Computed values

gas-phase SiH₂Cl₂ oxidative addition to Ir(Me-amd)(CO)₂ (product Ir(Me-amd)(SiH₂Cl)Cl(CO)₂), Me-amd: N,N'-dimethylacetamidinate / ωB97X-D3(BJ) (remark: the path may end in a higher isomer of the product) / Si···Cl separation in the product after cleavage of this bond: 4.77 Å / MBO(Si···Cl) for the cleaved bond in the product: 0.11 / r(Ir–Si) for the bond formed in the product: 2.34 Å / Mayer bond order of the new Ir-Si bond in the product: 0.79 / r(Ir–Cl) for the bond formed in the product: 2.45 Å / Mayer bond order of the new Ir-Cl bond in the product: 0.65
P_Hf substitutional defect in amorphous Hf₄₁Si₁₁N₄₈, averaged over sites / RPBE on r²SCAN geometries (remark: not checked against measurements; a learned potential made the glass; other atoms move most in some hops; sites were chosen for an easy hop of the host's atom) / vacancy exchange barrier with a neighboring Hf vacancy: 1.42 eV
the gas-phase dissociation MnCp(CO)(NH3) → Mn(CO)(NH3) + Cp / PBE0-D3(BJ)//ωB97X-D3(BJ) (remark: not checked against measurements; a ground state's spin is unsure) / D_0: 3.28 eV
HfZrO4 [Pc], La on Hf's site next to a vacancy of O, polar orthorhombic phase, Hf and Zr in alternate (001) planes, charge -2, spin 1/2, on the O site with 2 Hf and 1 Zr at a mean 2.11 Å, about C1 symmetry, nucleus: O with 2 Hf at 2.12 to 2.23 Å and 2 Zr at 2.17 to 2.19 Å, 2.19 Å from the atom with the most spin / hybrid DFT (HSE06) / net p-electron spin within the atom's projector augmented-wave sphere: 0.016 electrons
aqueous wet-etch step in which two HF together break the In-O bond of the In₂O₃ model In(OH)₂(H₂O)-OIn(OH)₂(H₂O), reactants plus 3 explicit H2O, preformed etchant complex conc. 1 M, incoming group attaches to the metal first / ωB97M-V/SMD//B3LYP-D4 (remark: this method missed its lab check; includes the metal's uptake of water; the metal may hold too few waters; forms with a further bridge, which can be much lower, were left out) / Gibbs free energy of the reactant complex relative to the separated reactants at 25 °C: -99.0 kJ/mol / first transition-state free energy referenced to the reactants at infinite separation (indium–fluorine bond formation, 25 °C): -82.7 kJ/mol / G_rel of the 1st intermediate (intact bond, new metal-bound group other than H2O, T = 25 °C, referenced to separated reactants): -117.0 kJ/mol / free energy of the second transition state (formation of the In–F bond) relative to the isolated reactants at 25 °C: -86.2 kJ/mol / G_rel of intermediate 2 after coordination of a new non-water ligand to the metal and before bond cleavage (25 °C, reference: separated reactants): -127.5 kJ/mol / Gibbs free energy change from the isolated reactants to transition state 3 (indium–oxygen bond scission) at 25 °C: -85.1 kJ/mol
TMGa precursor adsorbed on a bare (110)-oriented RuO₂ substrate, associative (non-dissociative) adsorption at 0.85 nm⁻² / r²SCAN+rVV10 (remark: this method missed its lab check; the slab's magnetism is unchecked; the slab's magnetism is probably much exaggerated; at best metastable, as a reacted form is lower in r2SCAN+rVV10) / E_ads (negative for stable adsorption): -1.74 eV
zinc-blende GaP [F-43m], N on P's site next to Si on Ga's site, charge 0, C3v symmetry, atom: the defect's N, with 1 Si and 3 Ga as neighbours / DFT (r2SCAN) / on-site IFC along the stiffest principal axis (rest of the lattice fixed): 11.9 eV/Å² / intermediate principal value of the onsite force-constant tensor Φ_ii (all other atoms clamped): 6.79 eV/Å² / on-site force constant along the softest direction (all other atoms fixed): 6.75 eV/Å²
Zn in place of one Ni atom 4.3 Å below the Al-terminated NiAl(100) surface / rev-vdW-DF2 (remark: this method missed its lab check on pure metals; the clean slab may be magnetic) / E_f(Zn_Ni) vs. solid Zn and FM bulk Ni: 1.59 eV
amorphous In-Zn oxide (In:Zn = 5:1), O atom (bonded to 3 In and 1 Zn; 3.21 Å from the defect) at an O vacancy (charge +2; the missing O was bonded to 3 In; nearest metals In at 2.3 Å, In at 2.5 Å, In at 2.8 Å, In at 3.2 Å and In at 3.2 Å) / LAK on r²SCAN geometries (remark: such values missed their lab check; a learned potential made the glass) / ¹⁷O quadrupolar coupling constant C_Q: -2.83 MHz
(CH₃)₃CNH₂(ads) → CH₃C(CH₂)(CH₃)NH₂(ads) + H(ads) on MeCp-covered Ir(111) (1.9 MeCp/nm²), lateral cell area: 1.61 nm² / r²SCAN+rVV10//rev-vdW-DF2 (remark: the same calculation in rev-vdW-DF2 missed its lab check on clean surfaces' barriers; any barrier to entering the layer is left out) / apparent activation energy relative to the gas-phase reactant: -0.71 eV
amorphous SiC:H dielectric whose H atomic fraction is 42% (represented by Si₄₀C₄₄H₆₀), reaction Si-C + CH3OH → Si-OCH3 + H-C of one molecule with one Si-C bond, Si–C 1.86 Å, one bond taken as typical, target Si linked to 1 H and 3 C, outgoing C linked to 4 Si at 95°/104°/109° to the bond / rev-vdW-DF2 on r²SCAN+rVV10 geometries (remark: the same calculation in r2SCAN+rVV10 missed its lab check on reaction energies; the glass is a bond-switching model) / reaction energy ΔE referenced to the isolated molecule and the bare glass, negative if favorable: 1.31 eV
HO₂⁻ cleavage of the Si–N bond in Si(NHSiH₃)₂(NH₂)–NH₂ (Si3N4 cluster model) in aqueous solution, without O–O bond scission, explicit solvation by 3 further H2O, 1 mol dm⁻³ etchant, by an associative mechanism / B3LYP-D4/C-PCM (remark: this method missed its lab check; ωB97M-V's Si-N barriers are far below those from measured etch rates) / G(top) − G(bottom) at 25 °C for the two points that set the ωB97M-V barrier: 44.2 kJ/mol